Computed values

Within r2SCAN ΔSCF, an In atom (with a share of the trapped electrons; neighbours O at 2.16, 2.21, 2.25 and 2.43 Å; nearest metal Ga at 2.73 Å; 2.66 Å from the defect) at interstitial H (charge -1; as a hydroxyl; nearest metals Ga at 2.6 Å, In at 2.7 Å, In at 2.7 Å, Zn at 2.8 Å and Zn at 2.8 Å) in amorphous In-Ga-Zn oxide (In:Ga:Zn = 3:1:2) (remark: not checked against measurements; a learned potential made the glass; metals trap two of the electrons, and in HSE06 such forms are almost never as stable as charge +1; includes a lasting rearrangement of the glass; without the cell's charged background, about 0.2 eV higher per unit of positive charge) is found to have an In 3d BE shift vs. mean In BE of the defect-free film of -0.04 eV.
the gas-phase ion-pair formation e⁻ + Co(NH2)(cod) → Co(NH2)⁻ + cod⁺ + e⁻ (cod: 1,5-cyclooctadiene) was studied in r2SCAN-D4//ωB97X-D3(BJ) (remark: not checked against measurements), where its thermochemical reaction threshold ΔE(0 K) equals 9.72 eV.
a Si dangling bond (backed by three Si) near the interface of HfO2 on Si(001) (0.7 Å into the Si from interface 2, the lower (001) face of Si against HfO2, total charge 0, reaction: among the atoms of Si-H + HCl, a step that breaks Si-H, O-H and Hf-Cl and forms Si-Cl, Hf-Cl, Hf-H and H-H) was studied in DFT-r2SCAN (remark: one path at one site in one model; not checked against measurements), where its reaction energy equals -0.16 eV.
An N atom (bonded to 2 C and Zr, and to Mo of the surface; one of 3 alike) of intact adsorbed ZrCp(NMe2)3 on pristine Mo(110) (adsorbed at a surface density of 0.89 × 10¹⁴ per cm²) was studied in PBEsol ΔSCF on r2SCAN+rVV10 geometries (remark: not checked against measurements), where its core-level N 1s binding-energy shift (relative to N bonded to 2 C and Zr in gaseous ZrCp(NMe2)3, a mean over 3 such atoms, after adding the adsorbate-free surface's work function) equals 0.70 eV.
Within DD-r2SCAN, a substitutional Pt impurity at the Zr site (Pt_{Zr}) in monoclinic ZrO2 (P21/c) (total magnetic moment 2 μB for q = +2 and 1 μB for q = +1) (remark: the same atoms are lower as another defect; the carrier changes its orbital on the way; the host also self-traps holes; from an extrapolated curve; such barriers missed their lab check, and real ones can be far lower) is found to have a ΔEb for hole capture, q = +1 (classical, from potential energy curves along the configuration coordinate) of 0.01 eV.
Within harmonic transition-state theory on rev-vdW-DF2, the reaction Rh(acac)(cod)* → Rh(CH3C(O)CHC(CH2)O)(cod)* + H* on Rh(111) precovered with 23.5 B per nm² (1.57 nm² cell, acac: acetylacetonate, cod: 1,5-cyclooctadiene) (remark: this method missed its lab check on clean surfaces' barriers; the layer has a lower arrangement that the search missed; the surface itself rearranges; the search may have missed a lower arrangement of the layer; may be too fast, as any rise to the separated fragments isn't counted) is found to have a log10 of the fraction of gas-phase collisions with the surface that lead to reaction at 300 °C of 0.0.
a silicon vacancy close to the Si(001)/Al2O3 interface (4-fold Si-coordinated site in Si, 4.6 Å away from interface 1, where the upper Si(001) face meets Al2O3) was studied in DFT-HSE06 (remark: one site in one model; a metastable level; the defect moves or rebonds away from this site; a nearby site is lower; a lower state of another sort isn't counted; includes a wider rearrangement of the stack; not converged with the cell's size; this method missed its lab check), where its E(-1/-2) − EV, with EV of Si equals 0.56 eV, its energy from the -1/-2 defect level up to the conduction band minimum of silicon equals 0.56 eV, its Et − Ev (-1/-2), a-Al2O3 equals 2.76 eV and its depth of the (-1/-2) defect level below the conduction band edge of amorphous Al2O3 equals 2.67 eV.
Within DFT-r2SCAN, a complex of a substitutional Mg impurity at the In site and a P antisite on the In site (Mg_{In}–P_{In}) in zinc-blende InP (F-43m) (charge -1, C1 symmetry, atom: the defect's P, with 3 P as neighbours) (remark: further local modes may be missing) is found to have an on-site IFC along the stiffest principal axis (rest of the lattice fixed) of 12.2 eV/Å², an on-site force constant along the intermediate principal axis (all other atoms fixed) of 11.0 eV/Å² and a self-force constant along the softest principal axis with the rest of the lattice frozen of 5.90 eV/Å².